{"compound": "Sn4GeTe5", "space_group": "I4", "method": "HSE", "computed smallest direct gap [eV]": 0.63, "computed band gap in the presence of spin-orbit coupling [eV]": 0.36, "computed minimum direct band gap with spin-orbit coupling [eV]": 0.37}